{"formula": "CoNiSi4", "sg": "P4/mmm", "xc": "PBEsol", "logarithmically averaged phonon energy ħω_log [meV]": 28.0, "electron–phonon coupling constant times mean square phonon energy [meV²]": 271}